crystal & space group & functional & 400–700 nm absorption cross section per volume of a sphere in water in the small-particle limit [μm²/μm³] & 700–1350 nm absorption cross section per volume of a sphere in water in the small-particle limit [μm²/μm³] \\
\hline
UFe2Si2 & I4/mmm & r2SCAN meta-GGA & 17 & 5.9 \\